Computed values

vapor-phase elimination of atomic Cl from MoCl$_{3}$I to give MoCl$_{2}$I | r2SCAN-D4//ωB97X-D3(BJ) (remark: not checked against measurements) | bond dissociation energy at 0 K: 3.70 eV
gas-phase dissociation AlH3(OMe2) → AlH2(OMe2) + H | B2GP-PLYP-D3(BJ)//ωB97X-D3(BJ) (remark: not checked against measurements) | bond dissociation energy at 0 K: 3.66 eV
gas-phase dissociation AlBr3(OMe2) → AlBr2(OMe2) + Br | CCSD(T)//ωB97X-D3(BJ) (remark: not checked against measurements) | bond dissociation energy at 0 K: 4.55 eV
gas-phase dissociation Hmmp → CH3OCH2C(CH3)OH + CH3, parent molecule: 1-methoxy-2-methyl-2-propanol | PBE0-D3(BJ)//ωB97X-D3(BJ) (remark: not checked against measurements) | bond dissociation energy at 0 K: 3.43 eV
AsBr₂ + O channel of gas-phase AsOBr₂ dissociation | B2GP-PLYP-D3(BJ)//ωB97X-D3(BJ) (remark: not checked against measurements) | bond dissociation energy at 0 K: 3.22 eV
the gas-phase dissociation HfF3 → HfF2 + F | ωB97M-V//ωB97X-D3(BJ) (remark: not checked against measurements; the spin-orbit correction may lower a closed shell slightly too much) | bond dissociation energy at 0 K: 6.57 eV
gas-phase dissociation nHexNH2 → NH2CH2CH2CH2CH2 + C2H5, parent molecule: hexylamine | B2GP-PLYP-D3(BJ)//ωB97X-D3(BJ) (remark: not checked against measurements) | bond dissociation energy at 0 K: 3.63 eV
gas-phase dissociation AlMe2(OAc) → AlMe2 + OAc | CCSD(T)//ωB97X-D3(BJ) (remark: not checked against measurements) | bond dissociation energy at 0 K: 6.11 eV
reaction GeCl$_{3}$(NC$_{4}$H$_{8}$)(g) → GeCl$_{3}$(g) + NC$_{4}$H$_{8}$(g), ligand: pyrrolidino | PBE0-D3(BJ)//ωB97X-D3(BJ) (remark: not checked against measurements) | bond dissociation energy at 0 K: 2.88 eV
the gas-phase dissociation VO2F → VOF + O | ωB97M-V//ωB97X-D3(BJ) (remark: not checked against measurements; unsure, as CCSD(T) disagrees) | bond dissociation energy at 0 K: 5.10 eV
gas-phase dissociation SiCl3(NEt2) → SiCl3 + NEt2 | r2SCAN-D4//ωB97X-D3(BJ) (remark: not checked against measurements) | bond dissociation energy at 0 K: 3.76 eV
the gas-phase dissociation SO2Br2 → SOBr2 + O | CCSD(T)//ωB97X-D3(BJ) (remark: not checked against measurements) | bond dissociation energy at 0 K: 3.93 eV
gas-phase dissociation AlCl(OMe) → AlCl + OCH3 | B2GP-PLYP-D3(BJ)//ωB97X-D3(BJ) (remark: not checked against measurements) | bond dissociation energy at 0 K: 2.87 eV
gas-phase fragmentation of S$_{2}$F$_{10}$ into two identical SF$_{5}$ units, parent molecule: disulfur decafluoride | r2SCAN-D4//ωB97X-D3(BJ) (remark: not checked against measurements) | bond dissociation energy at 0 K: 1.37 eV
vapor-phase elimination of atomic F from SbF$_{4}$ to give SbF$_{3}$ | r2SCAN-D4//ωB97X-D3(BJ) (remark: not checked against measurements) | bond dissociation energy at 0 K: 1.88 eV
gas-phase dissociation Y(tBu)Cl2 → Y(tBu)Cl + Cl | PBE0-D3(BJ)//ωB97X-D3(BJ) (remark: not checked against measurements) | bond dissociation energy at 0 K: 5.31 eV